Computed values

We ran LAK on r²SCAN geometries on a Ga atom (bonded to 4 O; to 5 O without the defect; 2.18 Å from the defect) at an O vacancy with one H 2.8 Å away (charge -1; as H on metal; the missing O was bonded to 2 In, 1 Ga and 1 Zn; the metals nearest to the vacant site are In at 1.5 Å, In at 2.1 Å, Zn at 2.2 Å, Ga at 2.2 Å and Ga at 3.4 Å) in non-crystalline In–Ga–Zn oxide with [In]:[Ga]:[Zn] = 3:1:2 (remark: such values missed their lab check; a learned potential made the glass; metals trap two of the electrons, and in HSE06 such forms are almost never as stable as charge +1) and found that its ⁷¹Ga QCC (C_Q) is 13.3 MHz.
We ran DFT-r2SCAN on a Ga atom (bonded to 4 O and 1 H; to 4 O without the defect; 1.85 Å from the defect) at an O vacancy with one H 2.7 Å away (charge -1; as H on metal; the missing O was bonded to 1 In, 1 Ga and 1 Zn; the metals nearest to the vacant site are In at 1.3 Å, Ga at 1.6 Å, Zn at 2.7 Å, In at 3.1 Å and Ga at 3.4 Å) in amorphous InGaZnO4 quenched at 270 K/ps (remark: such values missed their lab check; a learned potential made the glass; metals trap two of the electrons, and in HSE06 such forms are almost never as stable as charge +1) and found that its ⁷¹Ga QCC (C_Q) is 16.4 MHz and its quadrupole asymmetry parameter η is 0.09.